First-principles data

[DD-PBE0 on HSE06 geometries] o-HfO2 (space group #29), F_O-N_O pair, charge +1, spin 1/2, on the O site with 3 Hf at a mean 2.10 Å and the O site with 3 Hf at a mean 2.10 Å, about C1 symmetry, nucleus: Hf with 1 N at 2.10 Å and 6 O at 2.13 to 2.22 Å, 2.1 Å from the atom with the most spin (remark: the electron may be partly the host's own; the isotropic part lacks core polarization): isotropic component of the ¹⁷⁷Hf hyperfine tensor = -23.9 MHz, axial part (A∥ − A_iso)/2 of the ¹⁷⁷Hf hyperfine tensor = 0.66 MHz